Calculated properties

r²SCAN+rVV10 predicts that ordered In0.5Ga0.5N (I-42d) (temperature: 300) has a κL,c(300 K) from DFT (r2SCAN) + phonon BTE of 61.74 W/(m·K) and a relative increase in κph at room temperature with all elements monoisotopic (r²SCAN including dispersion forces) of 4.8 %. DFT-r2SCAN predicts that BeSiN2 (P-4m2) (temperature: 300) has a κL,c(300 K) from DFT (r2SCAN) + phonon BTE of 173.23 W/(m·K).